{"formula": "TiIrAs", "sg": "Pnma, orthorhombic", "xc": "r2SCAN+rVV10", "shear modulus [GPa]": 84, "Young's modulus E [GPa]": 223}
{"formula": "V16Fe32Al15Si", "sg": "Im-3m", "xc": "DFT-r2SCAN", "shear modulus [GPa]": 164, "Young's modulus E [GPa]": 401}
{"formula": "Al2VO4", "sg": "I-42d, tetragonal", "xc": "r2SCAN+U", "shear modulus [GPa]": 106, "Young's modulus E [GPa]": 274}
{"formula": "trizinc bis(orthophosphate) (Zn3(PO4)2)", "sg": "Cmce, orthorhombic", "xc": "DFT-r2SCAN", "shear modulus [GPa]": 33, "Young's modulus E [GPa]": 87}
{"formula": "Ti5Nb2Mn9Zn2", "sg": "P1, triclinic", "xc": "DFT-r2SCAN", "shear modulus [GPa]": 67, "Young's modulus E [GPa]": 157}
{"formula": "VSCl", "sg": "I41md", "xc": "r2SCAN+rVV10", "shear modulus [GPa]": 29, "Young's modulus E [GPa]": 73}
{"formula": "Ti5VCrBi", "sg": "Pmm2, orthorhombic", "xc": "DFT-PBEsol", "shear modulus [GPa]": 37, "Young's modulus E [GPa]": 101}
{"formula": "MgCrP4O12", "sg": "C2/c, monoclinic", "xc": "r2SCAN+U", "shear modulus [GPa]": 39, "Young's modulus E [GPa]": 98}
{"formula": "LiMnCuGa", "sg": "F-43m, cubic", "xc": "DFT-r2SCAN", "shear modulus [GPa]": 55, "Young's modulus E [GPa]": 136}
{"formula": "MgBe8C3N2", "sg": "P-3m1", "xc": "r2SCAN+rVV10", "shear modulus [GPa]": 212, "Young's modulus E [GPa]": 471}
{"formula": "Pd13Cu19", "sg": "Fm-3m, cubic", "xc": "DFT-r2SCAN", "shear modulus [GPa]": 47, "Young's modulus E [GPa]": 128}
{"formula": "B6Se", "sg": "R-3m", "xc": "DFT-r2SCAN", "shear modulus [GPa]": 129, "Young's modulus E [GPa]": 312}